Simulation summary

When a (11-20) slab of Cl6IrMgRb in P312, No. 149 (9.4 Å slab) is calculated with PBEsol, the surface energy σ is 0.4 J/m^2.
When the Pb_Cd defect in orthorhombic cadmium stannate (1 in every 8 substituted) is calculated with LDA (remark: doubtful: it includes the strain energy of another functional's geometry), the substitution energy E_sub is 0.5 eV.
We ran r2SCAN on a neutral Zr-on-Cu antisite in Zr4CuP in P4/mcc (24-atom cell) and found that its average nearest-neighbor outward relaxation at the defect site is 0.082 angstrom and its maximum atomic displacement in the host lattice is 0.094 angstrom.
When a (100) slab of Mo5Nb2Ta in I4/mmm, No. 139 (11.2 Å slab) is calculated with HSE06 (remark: doubtful: it includes the strain energy of another functional's geometry), the surface energy σ is 3.0 J/m^2.
We ran PBEsol on Co4Cu in R-3m and found that its N(E) within ~0.2 eV of E_F is 0.914 states/eV per atom, its spin polarization near the Fermi level is -64.61 %, its Hill-averaged shear modulus G_H is 103.6 GPa, its Hill Young's modulus E_H is 269.1 GPa, its C11 is 408.7 GPa and its C12 is 160.9 GPa.
We ran PBEsol on a sheet of Sb2SSeTe and found that its valence band maximum below the vacuum level is 5.1 eV.
When the (101) surface of BaCaPb in P4/nmm (13.3 Å film) is calculated with r2SCAN, the valence band maximum below the vacuum level is 3.8 eV.
When Ag substituting for Cd in CdZn3Se3Te in R3m (1 in 4) is calculated with PBEsol, the substitution energy E_sub is 1.4 eV.